Calculated properties

formula, symmetry, system, functional, remark, result
reaction cyclo[C(CH3)N(CH3)SiHN(CH3)]* → SiHN(C(CH3)(NCH3))(CH3)* on Ni(111), -, -, r2SCAN+rVV10//rev-vdW-DF2, not checked against measurements, reaction energy (each species adsorbed separately) -0.55 eV
non-crystalline In–Ga–Zn oxide with [In]:[Ga]:[Zn] = 3:1:1, -, "In atom (bonded to 5 O; 2.55 Å from the defect) at interstitial H (charge -1; as H on metal; nearest metals Zn at 1.6 Å, In at 2.3 Å, In at 2.6 Å, Zn at 3.7 Å and Ga at 3.7 Å)", DFT (r2SCAN), "not checked against measurements; a learned potential made the glass; usually not the lowest form at this charge; includes a lasting rearrangement of the glass; without the cell's charged background, about 0.2 eV higher per unit of positive charge; with the core hole its sign may differ", initial-state In 1s binding-energy shift (relative to its element's mean in the defect-free film) -0.13 eV; initial-state In 1s binding-energy shift (relative to the same atom without the defect) -0.27 eV
"clean GaAs(110), strained by −1.5% in its plane", -, "reaction PH3(g) → PH2* + H* (dissociative adsorption; PH2 goes to the Ga atom and H to the As atom) at two bonded surface atoms (bare Ga and bare As), 1.31 nm² cell", rev-vdW-DF2//r2SCAN+rVV10, not checked against measurements, adsorption energy before reaction (negative if bound) -0.65 eV; reaction energy (from the separated reactants to the product) -0.36 eV
gaseous WSF4, -, name: tetrafluorosulfidotungsten, binary-encounter-Bethe (BEB) theory on G0W0 levels//ωB97X-D3(BJ), not checked against measurements, peak total electron-impact ionization cross section 11.9 Å²; electron energy at the peak of the ionization cross section 98 eV
sinoite (Si2N2O), -, "O vacancy complexed with B incorporated on the Si sublattice, in its lowest form at each charge", hybrid DFT (HSE06), the supercell may bias an open shell's anisotropy; not checked against measurements, lowest principal value of the elastic dipole (positive if it expands the crystal) (charge 0) -6.7 eV; middle principal value of the elastic dipole (positive if it expands the crystal) (charge 0) -3.9 eV; highest principal value of the elastic dipole (positive if it expands the crystal) (charge 0) 0.7 eV
the reaction SiH2I2* → SiHI2* + H* on Si-terminated PtSi(011) (axes b < a < c) precovered with 3.8 CH2CHCH2 per nm², -, 1.58 nm² cell, harmonic transition-state theory on rev-vdW-DF2, "this method missed its lab check on clean surfaces' barriers; the barrier may be too high, as the path starts above the reactants' lowest state; the layer rearranges into a higher form than its reference, and a lower one may exist", "log10 of the forward rate constant in s⁻¹ (200 °C) 2.6; log10 of the forward rate constant in s⁻¹ (300 °C) 4.3; log10 of the forward rate constant in s⁻¹ (400 °C) 5.5; log10 of the backward rate constant in s⁻¹ (300 °C, per site at unit coverages) -0.2; log10 of the reaction probability per collision from the gas (300 °C, if the layer doesn't block it) -8.2"
wurtzite GaN, "P6_3mc, hexagonal", "Ca incorporated on the Ga sublattice complexed with B incorporated on the Ga sublattice, in its lowest form at each charge", DFT (r2SCAN), not checked against measurements, lowest principal value of the elastic dipole (positive if it expands the crystal) (charge 0) 0.9 eV; middle principal value of the elastic dipole (positive if it expands the crystal) (charge 0) 1.6 eV; highest principal value of the elastic dipole (positive if it expands the crystal) (charge 0) 14.7 eV
quartz (SiO2), "P3_221, trigonal", "Sn incorporated on the Si sublattice complexed with C incorporated on the Si sublattice, in its lowest form at each charge", hybrid DFT (HSE06), the supercell may bias an open shell's anisotropy; not checked against measurements, "change in formation energy at a hydrostatic volume change of -1.5% (charge +1, Fermi level at the valence band top) -5 meV; change in formation energy at a hydrostatic volume change of +1.5% (charge +1, Fermi level at the valence band top) 13 meV; change in formation energy at -2% biaxial strain in the (001) plane (charge +1, Fermi level at the valence band top) -60 meV; change in formation energy at +2% biaxial strain in the (001) plane (charge +1, Fermi level at the valence band top) 76 meV; change in formation energy at -1% strain under uniaxial stress along [100] in the most favourable orientation (charge +1, Fermi level at the valence band top) -86 meV; change in formation energy at +1% strain under uniaxial stress along [100] in the most favourable orientation (charge +1, Fermi level at the valence band top) -15 meV"
MgZn7Se8, F-43m, "Li on Zn's site, an ordered alloy, on the 4b site with 4 Se neighbours at a mean 2.47 Å", hybrid DFT (HSE06), not checked against measurements, lowest stable charge -1 e
alpha-Al2O3, R-3c, "C on Al's site next to a vacancy of O, net spin 0 μB at charge +3 and 1 μB at charge +2, in a metastable form at charge +3", HSE06 + one-dimensional multiphonon theory, "one charge is never the lowest (negative U); the carrier changes its orbital on the way; the repulsion is overstated; such values missed their lab check badly, and real capture can be far faster", direct multiphonon capture cross-section at 300 K (hole capture at charge +2) 3.2e-22 cm²; direct multiphonon capture cross-section at 150 K (hole capture at charge +2) 7.2e-24 cm²; direct multiphonon capture cross-section at 450 K (hole capture at charge +2) 2.4e-21 cm²; direct multiphonon capture coefficient at 300 K (hole capture at charge +2) 2.6e-15 cm³/s; activation energy of the capture cross-section near 300 K (hole capture at charge +2) 0.13 eV
polar orthorhombic (Pca21) Hf0.5Zr0.5O2 with Sc on 12.5% of the cation sites and Mo on 6.25% of the cation sites, -, "stress-free, one quasi-random Hf13Zr13Sc4Mo2O64 cell, uniform polarization reversal with the polar and spacer layers swapping roles", DFT-LDA, not checked against measurements, "energy of the reversed state relative to the start, with the dopants left in place 0.7 meV per formula unit; spontaneous polarization (half the charge switched along c) 54.3 μC/cm²"
OH-terminated anatase TiO2(001) (4.7 terminal OH nm⁻²), -, "O atom (bonded to C and Hf, and to Ti of the surface; one of 3 alike) of intact adsorbed Hf(OMe)4, coverage 0.78 per nm²", r2SCAN+rVV10, the real surface's full reconstruction is left out, bond length O-C 1.41 Å; bond length O-Hf 2.12 Å; bond length O-Ti (to the surface) 2.07 Å; height above the adsorbate-free surface's top heavy atom 0.3 Å
reaction Ir(C2H4)2(acac)* + O* → Ir(C2H4)2* + CH3C(O)2CHC(CH3)O* on Ir(100), -, acac: acetylacetonate, rev-vdW-DF2, "this method missed its lab check; the path may rise further; only an estimate, as no saddle converged", activation barrier from the separately adsorbed reactants 0.94 eV
monoclinic Ga2O3, -, "Pb incorporated on the Ga sublattice, on the Ga site with 6 O neighbours at a mean 2.00 Å, net spin 1 μB at charge 0 and 0 μB at charge -1", DD-r2SCAN, "one charge is never the lowest (negative U); such barriers missed their lab check, and real ones can be far lower", classical capture barrier from the configuration-coordinate curves (electron capture at charge 0) 0.04 eV; Marcus capture barrier (electron capture at charge 0) 0.03 eV
diffusion of the pair of substitutional Sb and a vacancy on Si sites along the coincidence interface of tetragonal MoSi2(110) with N-terminated TiN(111), -, "matched at 4:9 surface cells, rotated by 0.1°, TiN strained by 0.9% and 0.6%", DFT (PBEsol), the same calculation in r2SCAN missed its lab check; an idealized interface, "migration barrier (along [-111]) 2.18 eV; migration barrier (in the plane, perpendicular to [-111]) 2.18 eV; migration barrier in the easiest direction minus the bulk's 1.21 eV; migration barrier in the easiest direction minus the bulk's, plus the segregation energy -0.48 eV"
F-for-O substitution in amorphous In-Ga oxide with 2 In to every 1 Ga, -, -, hybrid DFT (HSE06), a learned potential made the glass; not checked against measurements; a lower hop is often missed; one hop doesn't show how mobile it is; the sites that gave a value needn't be typical, "standard deviation over sites of the lowest single-hop barrier (charge +1, F moves to another place) 0.73 eV"
Cu, Fm-3m, "randomly placed S atoms on Cu sites, 5.8 per 100 lattice sites", DFT (PBEsol), -, density of states at the Fermi level 0.29 states/(eV atom)
the first intermediate in the aqueous cleavage of the Ge-O bond of Ge(OH)3-OSiH3 (a cluster model of SiGe's oxide) by H3PO4, -, "2 further explicit waters, etchant at 1 mol/L, associative path; at this point: adduct", B3LYP-D4/C-PCM, -, Ge-O distance (bond to the leaving group) 1.835 Å
amorphous In-Ga-Zn oxide (In:Ga:Zn = 1:4:1), -, "O atom (bonded to 1 In, 1 Ga and 1 Zn; 3.76 Å from the defect) at interstitial H (charge +1; as a hydroxyl; nearest metals Ga at 2.3 Å, In at 2.8 Å, Ga at 3.0 Å, Zn at 3.1 Å and Ga at 3.2 Å)", DFT (r2SCAN), "not checked against measurements; a learned potential made the glass; includes a lasting rearrangement of the glass; without the cell's charged background, about 0.2 eV higher per unit of positive charge; with the core hole its sign may differ", initial-state O 1s binding-energy shift (relative to its element's mean in the defect-free film) -0.56 eV; initial-state O 1s binding-energy shift (relative to the same atom without the defect) 0.01 eV
non-crystalline In–Ga–Zn oxide with [In]:[Ga]:[Zn] = 2:3:1, -, "O atom (bonded to 1 In, 2 Ga and 1 Zn at 1.99 to 2.18 Å), defect-free, quenched sample 7", HSE06 on r2SCAN geometries, such values missed their lab check; a learned potential made the glass, quadrupole coupling C_Q of ¹⁷O 3.64 MHz
rutile GeO2, -, Cd incorporated on the Ge sublattice, DFT (r2SCAN), -, Bader charge of the Cd atom (defect charge 0) 1.61 e; Bader charge of the Cd atom (defect charge -2) 1.39 e
grain boundary diffusion of H along the Σ5 (310)[001] symmetric tilt grain boundary in fcc Al, -, -, DFT (PBEsol), the same calculation in r2SCAN missed its lab check, migration barrier of the interstitial H (along [001]) 0.17 eV; migration barrier of the interstitial H (along [1-30]) 0.23 eV
baddeleyite (ZrO2), -, "Zr vacancy complexed with Nb incorporated on the Zr sublattice, in its lowest form at each charge", hybrid DFT (HSE06), not checked against measurements, "lowest principal value of the elastic dipole (positive if it expands the crystal) (charge -3, Fermi level at the valence band top) -5.7 eV; middle principal value of the elastic dipole (positive if it expands the crystal) (charge -3, Fermi level at the valence band top) 1.4 eV; highest principal value of the elastic dipole (positive if it expands the crystal) (charge -3, Fermi level at the valence band top) 12.2 eV"
near-interface In vacancy at Al2O3 on In-terminated InP(001), -, "0.2 Å into the InP from interface 1, the upper cation-terminated (001) face of InP against Al2O3, at a site bonded to 3 O + 2 P", DFT (r2SCAN), one site in one model; includes a wider rearrangement of the stack; not converged with the cell's size; a charge may be bound only by the small cell; the same calculation in HSE06 missed its lab check, effective correlation energy U (charge -2) 1.38 eV